r2SCAN predicts that the recoil ejection of H from the surface of fully H-terminated Si(110) surface dosed with a further 1.6 H atoms per nm² (1.25 nm² slab at 0 K, outermost H launched along the outward normal, 1 bond to substrate Si) (remark: this method missed its lab check on differences between elements' cohesive energies) has an unrelaxed removal energy of neutral H (all atoms fixed) of 3.64 eV.
ωB97X-V gives the transition state of the gas-phase protolysis Ni(acac)2 + HCOOH → Ni(HCOO)(acac) + Hacac (triplet path; Hacac: acetylacetone (enol), acac: acetylacetonate) an incipient H–O bond distance of 1.04 angstrom and a Mayer's bond order for the nascent hydrogen-oxygen bond of 0.73.
r2SCAN ΔSCF on HSE06 geometries predicts that a Hf atom (bonded to 6 O at 2.01 to 2.23 Å; 2.3 Å from the defect's centre; 0.4 Å into the amorphous HfO2 from the interface) at an O vacancy (charge 0; 0.9 Å into the amorphous InGaZnO4 from the interface) in a stack of a-HfO₂ on a-InGaZnO₄ (remark: atoms' shifts narrowly missed their lab check; one small model of the interface; the frozen core made Hf's shifts 21% too large in test molecules) has a Hf 4f binding energy shift relative to the average inside the defect-free amorphous HfO₂ of -0.17 eV.
G0W0@ωB97X-D3(BJ)//ωB97X-D3(BJ) predicts that gaseous PtH (name: platinum monohydride) (remark: not checked against measurements) has a negative of the energy of occupied level 1 relative to vacuum, counted from the highest, degenerate levels grouped of 8.8 eV, a negative of the energy of occupied level 2 relative to vacuum, counted from the highest, degenerate levels grouped of 9.0 eV, a negative of the energy of occupied level 3 relative to vacuum, counted from the highest, degenerate levels grouped of 9.6 eV, a negative of the energy of occupied level 4 relative to vacuum, counted from the highest, degenerate levels grouped of 10.0 eV, a negative of the energy of occupied level 5 relative to vacuum, counted from the highest, degenerate levels grouped of 13.0 eV and a negative of the energy of occupied level 6 relative to vacuum, counted from the highest, degenerate levels grouped of 13.3 eV.
r2SCAN+rVV10 gives the etch step HF(g) → F (on 1 Zr) + H (on 1 O) (HF splitting its H-F bond, starting over Zr and O) on hydroxylated monoclinic ZrO2(-111), with 2.3 terminal OH, 2.3 bridging OH and 2.3 H2O per nm² (1.33 nm² cell) (remark: not checked against measurements) an activation energy from the adsorbed state of 0.04 eV, a transition-state energy relative to the separated reactants of -0.78 eV and a reverse activation energy of 0.85 eV.
r2SCAN predicts that Pt hopping between interstitial positions in molybdenum phosphide (MoP) [P6̄m2, no. 187] has a QTAIM (Bader) net atomic charge of Pt at the saddle point of -0.78 e, a m_Pt at the TS of 0 μB, a V_rel (saddle point) of 21.3 Å^3, a shortest Pt–P separation in the transition-state geometry of 2.18 angstrom and a shortest Pt–Mo separation in the transition-state geometry of 2.46 angstrom.
r2SCAN ΔSCF on r2SCAN+rVV10 geometries gives a C atom (bonded to 3 H and Zn; one of 2 alike) of intact adsorbed ZnMe2 on bare TiN(100) (coverage 0.86 per nm²) (remark: not checked against measurements; the hole is probably overscreened in this small cell) a ΔBE(C 1s) + Φ(adsorbate-free surface), relative to C coordinated to 3 H and one Zn in gaseous ZnMe2 of -2.38 eV and a final-state (screening) part of the C 1s shift (relative to C bonded to 3 H and Zn in gaseous ZnMe2, after adding the adsorbate-free surface's work function) of -2.27 eV.
PBEsol predicts that the band of the skeletal bend at C bonded to O and W (mixed with the skeletal bend at W bonded to five C and four Mo; skeletal bend at C bonded to three Mo, O and W; 3 modes per cell) at the reacting site after the step W(CO)6 → W(CO)5* + CO* on bare Mo(110) (1.1 nm² cell) (remark: not checked against measurements; the product may have lower forms) has a per-cell infrared absorption intensity for light polarized normal to the surface of 13 km/mol.
HSE06-D3(BJ) on r2SCAN+rVV10 geometries gives bilayer WSSe at the midpoint between AbA/BcB and AbA/CaC stacking (bottom layer Se-W-S, top layer S-W-Se, read upward) (1 GPa pressure applied perpendicular to the layers, first letter is the lowest site, anion sites in capitals) (remark: not checked against measurements; sensitive to the layer spacing, which this method didn't relax) a relative stacking enthalpy (AbA BcB set to zero) of 33.81 meV per unit cell.
B2GP-PLYP-D3(BJ)//ωB97X-D3(BJ) predicts that the SbCl₂(thf)⁺ + Cl⁻ ion-pair channel in electron collisions with gas-phase SbCl₃(thf) (thf: tetrahydrofuran) (remark: not checked against measurements) has a thermochemical threshold Eth(0 K) of 6.22 eV.
ωB97M-V/C-PCM//B3LYP-D4 predicts that H₃O⁺-mediated hydrolytic cleavage of the Si–Si bond in the silicon model cluster SiH₂F-SiH₃ in aqueous acid (3 extra explicit H2O, [etchant] = 1 M, direct, adduct-free alternative to the lowest pathway found) (remark: this method missed its lab check; probably too high, as the hydronium must stay beside the bond) has a largest free energy barrier at 25 °C measured from the reactants or any preceding minimum of 185.3 kJ mol⁻¹.
RPBE ΔSCF on r2SCAN+rVV10 geometries gives a C atom (in CH3; bonded to 3 H, and to 3 Cu of the surface) of the adsorbed product of the step InMe3 → InMe2* + Me* on bare Cu(111) slab (surface coverage 1.14 nm⁻²) (remark: not checked against measurements; the product may have lower forms) a ΔBE(C 1s) vs. C bonded to 3 H and In in InMe3(g) (adsorbate-free surface work function added) of -1.02 eV.
r2SCAN+rVV10 on rescaled r2SCAN geometries gives He at a vacancy trap on the Al sublattice of Ru₂Al₃ intermetallic [I4/mmm, no. 139] (lowest-energy Al site) (remark: not checked against measurements) a common logarithm of the vacancy content per matrix atom that puts half of the He in He–vacancy complexes at 100 °C of -36.4, a common logarithm of the vacancy content per matrix atom that puts half of the He in He–vacancy complexes at 400 °C of -20.4 and a common logarithm of the vacancy content per matrix atom that puts half of the He in He–vacancy complexes at 800 °C of -13.0.
r2SCAN predicts that the point defect Kᵢ in indium nitride (InN) has a shortest K–N bond length, q = +1 of 2.39 angstrom.
HSE06 at r2SCAN's lattice predicts that the La_Hf–N_O pair in HZO (HfZrO₄) [Pc, no. 7] (polar orthorhombic phase, Hf and Zr in alternate (001) planes, charge +2, at a 4-fold site of O, C1 symmetry, local vibrational mode: the highest of 2) (remark: its lab check passed, but had no case like this) has an ω_harm of 1021 1/cm.
r2SCAN+rVV10//rev-vdW-DF2 gives the surface reaction SiH₂I₂* → SiHI₂* + H* over IrSi(011), Si-terminated, axes b < a < c, with a preadsorbed Si density of 7.6 per nm² (A = 1.57 nm²) (remark: the same calculation in rev-vdW-DF2 missed its lab check on clean surfaces' barriers; it binds differently on the clean surface) a transition-state destabilisation relative to the clean surface, both energies referenced to the gas (positive = less stable) of 0.37 eV.
r2SCAN predicts that an O atom (bonded to 4 Zn; 3.93 Å from the defect) at interstitial H (charge -1; as H on metal; nearest metals Ga at 1.6 Å, Zn at 1.7 Å, Zn at 2.8 Å, Ga at 3.1 Å and Zn at 3.4 Å) in amorphous Ga-Zn-O with Ga:Zn = 1:2 (remark: such values missed their lab check; a learned potential made the glass; usually not the lowest form at this charge; includes a lasting rearrangement of the glass) has a NQCC C_Q for ¹⁷O of -1.42 MHz and an electric field gradient asymmetry parameter of 0.61.
HSE06 gives V_O with added N near the a-HfO₂/a-InGa₃Zn₂O₈ interface (1.0 Å from interface 1 on the amorphous HfO₂ side) (remark: one site in one model; the defect moves or rebonds away from this site; includes a wider rearrangement of the stack; this method missed its lab check) a +5/+4 trap level above the valence band edge of amorphous InGa₃Zn₂O₈ of 2.11 eV and a +4/-1 trap level above the valence band edge of amorphous InGa₃Zn₂O₈ of 2.51 eV.
TASK on r2SCAN geometries predicts that InGaZnO4 (R3m) with I on 1.56% of the O sites (7.7×10²⁰ cm⁻³) (crystal with Ga and Zn in separate layers, periodic array of neutral dopants, site beside 1 Ga and 3 Zn, at the undoped r2SCAN lattice, no spin-orbit coupling) (remark: not checked against measurements) has a doping shift ΔEv of the lowest-energy component of the split VB edge of -0.243 eV, a spectral weight carried by the lowest component of the split valence band maximum of 14 %, a ΔE on doping of the 2nd-lowest split VBM level of -0.033 eV and a second-lowest-sublevel spectral weight of the split valence band edge Ev of 70 %.
ωB97X-D3(BJ) gives the gas-phase protolysis WH2Cp2 + CH3C(O)OH → WH(CH3C(O)O)Cp2 + H2 a r(W–O) for the bond formed in the first product of 2.10 angstrom, a BO_Mayer(W–O) of the new bond in product 1 of 0.73, a q_Hirshfeld(W) in product 1 of 0.33 e, a d(H–H) of the new bond in the second product of 0.76 angstrom and a Mayer bond index for the second product's new H-H bond of 1.00.
r2SCAN predicts that the point defect Co_Ga in monoclinic gallium oxide (charge 0, on the Ga site with 6 O at 1.94 to 2.07 Å, atom: O with 3 Ga at 1.87 to 2.08 Å and 1 Co at 1.93 Å, 1.9 Å from the defect) (remark: the ground state's spin is unsure) has a ground-state Bader charge of O of -1.21 e and a change in O Bader charge relative to the perfect crystal of 0.10 e.
HSE06 predicts that the Al_Hf–V_O pair in polar orthorhombic hafnium oxide [Pca2₁, no. 29] (charge 0, spin 1/2, on the O site with 4 Hf at a mean 2.18 Å, about C1 symmetry, nucleus: O with 3 Hf at 2.04 to 2.15 Å, 5.09 Å from the atom with the most spin) (remark: the electron may be partly the host's own) has a net p-electron spin within the atom's projector augmented-wave sphere of 0.007 electrons.
harmonic transition-state theory on r2SCAN+rVV10//rev-vdW-DF2 predicts that the reaction Al(CH3CH(CH2)CH3)3F* → Al(CH3CH(CH2)CH3)3* + F* on Al-terminated RuAl(100) (remark: the same calculation in rev-vdW-DF2 missed its lab check on barriers; only an estimate, as no saddle converged) has a log10 kb (s⁻¹ per site, unit coverages) at 300 °C of 0.9.
ωB97X-D3(BJ) gives the gas-phase insertion SiH3N(CH3)2 + GeH2 → CH3N(CH3)SiH2GeH3 an interatomic distance of the former Si–H bond in the product of 3.27 angstrom, a Mayer bond order of the broken Si-H bond in the product of 0.00, a length of the newly formed Si–Ge bond in the product of 2.38 angstrom, a Mayer bond order of the new Si-Ge bond in the product of 0.94, a length of the newly formed Ge–H bond in the product of 1.54 angstrom and a Mayer bond order of the new Ge-H bond in the product of 0.96.